At the r²SCAN+U level, trigonal magnesium titanium oxide Mg₂TiO₃ (P3̄m1) shows a total magnetic moment per atom of 0.00 Bohr magnetons per atom.
According to r²SCAN, trigonal rubidium potassium phosphide Rb₃K₃P₂ (P3m1) has a total magnetic moment per atom of 0.00 Bohr magnetons per atom.